DFT results

| Crystal | Space group | System | Functional | Remark | Result |
|---|---|---|---|---|---|
| monoclinic zirconium dioxide | - | Ga-Ti pair (Ga(Zr)–Ti(Zr)) | HSE06 hybrid DFT | some electrons of Ga_Zr(-3) may be the host's own; a level of Ga_Zr–Ti_Zr may be missing | binding energy (positive if they attract) (Fermi level at the conduction band's bottom) -0.24 eV |
| alpha-quartz SiO2 | P3221 | Al on Si's site next to C on O's site | r2SCAN meta-GGA | Al_Si–C_O(-3) is lower with its parts further apart; Al_Si–C_O(-3) may not be converged | binding energy (positive if they attract) (Al_Si(-1) + C_O(-2) → Al_Si–C_O(-3)) -2.21 eV |
| rhombohedral LAO | R-3c, No. 167 | N-N pair (N(O)–N(O)) | r2SCAN meta-GGA | the host may rearrange around N_O(+2) | binding energy (positive if they attract) (N_O(+2) + N_O(+2) → N_O–N_O(+4)) 3.56 eV; binding energy (positive if they attract) (N_O(0) + N_O(+2) → N_O–N_O(+2)) 3.15 eV |